## α-Al4SiC4, 300 K
DFT (r2SCAN) results
lattice thermal conductivity: 28 W/(m K)
isotopically pure lattice thermal conductivity: 29 W/(m K)
lattice thermal conductivity in 100 nm grains: 17 W/(m K)
lattice thermal diffusivity: 12 mm²/s
isochoric heat capacity: 2.35 MJ/(m³ K)
heat capacity weighted anharmonic linewidth percent of frequency: 0.89

## Bi2TmO4Br (space group P4/mmm), 300 K
DFT (r2SCAN) results
lattice thermal conductivity: 6.4 W/(m K)
isotopically pure lattice thermal conductivity: 6.4 W/(m K)
lattice thermal conductivity in 100 nm grains: 4.5 W/(m K)
lattice thermal diffusivity: 3.1 mm²/s
isochoric heat capacity: 2.07 MJ/(m³ K)
heat capacity weighted anharmonic linewidth percent of frequency: 2.9

## ZnSr2AsP (space group Cmc2_1), 600 K
r2SCAN+rVV10 results
lattice thermal conductivity: 0.91 W/(m K)
isotopically pure lattice thermal conductivity: 0.91 W/(m K)
lattice thermal conductivity in 100 nm grains: 0.80 W/(m K)
lattice thermal diffusivity: 0.58 mm²/s
isochoric heat capacity: 1.58 MJ/(m³ K)
heat capacity weighted anharmonic linewidth percent of frequency: 6.7

## D022 TaAl3 (space group I4/mmm), at 600 K
DFT (r2SCAN) results
remark: metallic, and in good metals electrons carry most of the heat; by r2SCAN, their part is 30 W/(m K) at 300 K; the lattice part leaves out scattering by electrons, so may be too high
lattice thermal conductivity: 11 W/(m K)
isotopically pure lattice thermal conductivity: 11 W/(m K)
lattice thermal conductivity in 100 nm grains: 8.4 W/(m K)
lattice thermal diffusivity: 4.3 mm²/s
isochoric heat capacity: 2.56 MJ/(m³ K)
heat capacity weighted anharmonic linewidth percent of frequency: 1.6